Computed values

According to DFT-HSE06, Sr2Ca2Ru4SiGe3 (space group I4mm, #107) (+2.4% biaxial strain in the (001) plane) has an electronic density of states near the Fermi level (within about 0.4 eV) of 0.256 states/eV per atom, a strain energy of 14.69 meV per atom and a mean biaxial stress (tension positive) of 4.390 GPa.
According to DFT-r2SCAN, LaAgHgGa2 (space group F222, #22) has an electronic density of states near the Fermi level (within about 0.4 eV) of 0.378 states/eV per atom and a highest Γ-point phonon frequency of the simulation cell of 234.3 1/cm.
According to DFT-r2SCAN, Pb3Si4Ge (space group Pm, #6) has an electronic density of states near the Fermi level (within about 0.4 eV) of 0.207 states/eV per atom, a highest Γ-point phonon frequency of the simulation cell of 438.2 1/cm and a mixing energy relative to Pb3Ge5 and Pb3Si5 in the Pmm2 structure of 10.77 meV per atom.
According to optB88-vdW, Sr4Ir4CdInSi2 (space group I4mm, #107) has an electronic density of states near the Fermi level (within about 0.4 eV) of 0.402 states/eV per atom.
At the HSEsol level, AuCu (space group C2/m, #12) shows an electronic density of states near the Fermi level (within about 0.4 eV) of 0.215 states/eV per atom.
At the DFT-PBEsol level, HfSbBi (space group P4/nmm, #129) shows an electronic density of states near the Fermi level (within about 0.4 eV) of 0.347 states/eV per atom and a highest Γ-point phonon frequency of the simulation cell of 172.1 1/cm.
At the DFT-HSE06 level, Pd2GaAl2 (space group C2/m) shows an electronic density of states near the Fermi level (within about 0.4 eV) of 0.204 states/eV per atom.
According to DFT-HSE06, MgInGa4O8 (space group F-43m, #216) has an electronic density of states near the Fermi level (within about 0.4 eV) of 0.082 states/eV per atom and a mixing energy relative to MgGa5O8 and MgIn5O8 in the F-43m structure of -3.303 meV per atom.
According to DFT-r2SCAN, VCrPt4 (space group Pmmm, #47) (remark: doubtful) has an electronic density of states near the Fermi level (within about 0.4 eV) of 0.763 states/eV per atom, a DOS spin polarization near EF of 14.75 %, a highest Γ-point phonon frequency of the simulation cell of 275.9 1/cm and a largest single-site spin moment (m_max) of 2.807 μB.
According to DFT (LDA), germanium diphosphide (space group Pa-3, #205) has an electronic density of states near the Fermi level (within about 0.4 eV) of 0.249 states/eV per atom.
According to rMS-RPBEl, ordered NiSn1.25Ge0.75 (space group P-43m, #215) (remark: doubtful) has an electronic density of states near the Fermi level (within about 0.4 eV) of 0.369 states/eV per atom.
At the DFT-r2SCAN level, Co2NbSi2 (space group Fmmm, #69) shows an electronic density of states near the Fermi level (within about 0.4 eV) of 0.496 states/eV per atom and a highest Γ-point phonon frequency of the simulation cell of 559.3 1/cm.